Calculated properties

## chalcopyrite AlCuS$_2$, Fe substitutional on Al, 1 out of 8
vdW-DF results
remark: doubtful: it includes the strain energy of another functional's geometry
substitution energy E$_{sub}$: 2.1 eV

## Fe4Co3Ni9 in R-3m
PET-OMat-S (machine-learned potential) results
incompressibility: 170 GPa

## monoclinic InS$_3$Sc in P2$_1$/m, monoclinic
vdW-DF2 results
calculated bandgap: 1.7 eV

## tetragonal In$_2$Pd$_5$Sc in I4/mmm, tetragonal, neutral Sc vacancy, relative to the pure elements, supercell of 32 atoms
MACE-MPA-0 (machine-learned potential) results
E$_f$: 4.0 eV

## Ta2NbWS8 in P-6m2
HISS results
DOS within ~0.4 eV of E$_F$: 0.418 states/eV per atom

## cubic Ru$_2$SnZr in Fm$\bar{3}$m, cubic, Al substitutional on Sn, 1 out of 8
PBEsol results
DOS within ~0.4 eV of E$_F$: 0.327 states/eV per atom

## hexagonal CaHgSn in P6$_3$mc, hexagonal, (10$\bar{1}$0) slab, 16.6 Å thick film
HSE06 results
remark: doubtful
work function φ: 4.1 eV

## cubic AuBi in Fm$\bar{3}$m, cubic
v2-sregTM results
DOS within ~0.2 eV of E$_F$: 0.491 states/eV per atom
avg. Fermi velocity v$_F$: 12.70 10⁵ m/s

## cubic FeInIrTi in F$\bar{4}$3m, cubic
LDA results
calculated bandgap: 0.0 eV

## orthorhombic Ge$_2$Sc in Cmcm, orthorhombic, (1 0 0) slab, 3.9 Å thick film
PBEsol results
avg. NN distance r$_{NN}$: 2.589 angstrom
film thickness (nucleus to nucleus): 2.284 angstrom
separation of the closest pair of atoms: 2.524 angstrom

## orthorhombic NbSi$_6$Ti$_5$ in Immm, orthorhombic, neutral Nb on the Ti site (site 1 of 3), simulation box of 24 atoms
r2SCAN results
average outward movement of the atoms coordinating the defect site: 0.030 angstrom
maximum atomic displacement in the host lattice: 0.163 angstrom

## monoclinic Al$_7$As$_4$GaP$_4$ in Cm, monoclinic
PBEsol results
calculated largest eigenvalue gap in the neighborhood of the Fermi level: 1.247 eV
calculated E$_{LUMO}$ − E$_{HOMO}$: 1.247 eV